Computed values

Compound; Symmetry; Case; Method; Result; observed
TiAl4C4; P-3m1; -; DFT-r2SCAN; net magnetic moment μ 0.00 μB/atom; -
Nd₂RhSi₃; P6/mmm; -; r2SCAN+rVV10; "crystallographic density D_x 6.43 g/cm^3; energy relative to competing phases -26 meV/atom; electronic density of states at the Fermi level N(E_F) 0.39 per eV per atom"; -
Ti₅Co₃; P4/mmm; -; DFT-r2SCAN; "elongation of the Wulff shape 1; flatness of the crystal's equilibrium form 1.07; surface area fraction of the dominant form on the equilibrium crystal shape 46 %; area-weighted mean surface energy from the Wulff construction 2.22 J m-2; nanoparticle formation energy (size 5 nm) -0.044 eV/atom; ECS sphericity 0.94"; -
Sc₂SeS₂; C2/m; -; TASK; calculated band gap 1.46 eV; -
tellurantimony (antimony telluride); -; -; r2SCAN+D4; formation energy per atom -0.13 eV/atom; formation enthalpy -56.5 kJ/mol (rhombohedral, 298 K)
SrNi₃B; Imma; -; DFT-r2SCAN; bulk elastic modulus 106 GPa; -
TaMnPt₂(103) surface; P4/mmm; -; DFT-r2SCAN; work function 4.60 eV; -
Ag₂CdO₄; I4₁/a; -; DFT-r2SCAN; "elastic shear modulus 45 GPa; Young's modulus 121 GPa"; -
orthorhombic MnCoSi; Pnma; (100) surface; DFT-r2SCAN; surface energy σ 2.19 J m-2; -
Bi4InSe7; P-3m1; -; r2SCAN+rVV10; net magnetic moment μ 0.00 μB/atom; -
CaTlBi2; P4/mmm; -; DFT-r2SCAN; average volume per atom 30.4 Å³/atom; -
YTa₃N₆(102̄) surface; P2₁/m; -; DFT-r2SCAN; surface energy σ 1.18 J m-2; -